Formula	Space group	Method	Result
C17H22N2O2	P1, No. 1	r²SCAN+rVV10	dE_g/dP -1.9 meV/GPa; calculated band gap volume deformation potential 0.03 eV; calculated rate of change of the minimum vertical gap with the natural logarithm of volume -0.82 eV; B 15.5 GPa
Cs3SbS4·H2O	P21/c	r²SCAN+rVV10	dE_g/dP 65.5 meV/GPa; calculated band gap volume deformation potential -1.10 eV; calculated rate of change of the minimum vertical gap with the natural logarithm of volume -1.04 eV; B 16.7 GPa
cubic NbAgO3	-	r2SCAN	dE_g/dP 7.8 meV/GPa; calculated band gap volume deformation potential -1.66 eV; calculated rate of change of the minimum vertical gap with the natural logarithm of volume -1.05 eV; B 213 GPa
Mg2BaSi2O7	C2/c, No. 15	r2SCAN	dE_g/dP 106 meV/GPa; calculated band gap volume deformation potential -7.14 eV; calculated rate of change of the minimum vertical gap with the natural logarithm of volume -5.44 eV; B 67.1 GPa
ordered ZnTe0.8S0.2	Imm2, No. 44	r²SCAN+rVV10	dE_g/dP 48.5 meV/GPa; calculated band gap volume deformation potential -2.72 eV; calculated rate of change of the minimum vertical gap with the natural logarithm of volume -2.77 eV; B 56.1 GPa
GaMnCaSrO5	C2, No. 5	r²SCAN+U	dE_g/dP 11.5 meV/GPa; calculated band gap volume deformation potential -1.52 eV; calculated rate of change of the minimum vertical gap with the natural logarithm of volume -1.96 eV; relative change in magnetic moment per unit volumetric strain, (dM/M)/(dV/V) 0.23; B 132 GPa
GaAgSeS	I212121, No. 24	r2SCAN	dE_g/dP 55.2 meV/GPa; calculated band gap volume deformation potential -3.39 eV; calculated rate of change of the minimum vertical gap with the natural logarithm of volume -3.39 eV; B 61.4 GPa
SrMgS2O8	R-3, No. 148	r2SCAN	dE_g/dP 108 meV/GPa; calculated band gap volume deformation potential -6.76 eV; calculated rate of change of the minimum vertical gap with the natural logarithm of volume -6.51 eV; B 62.4 GPa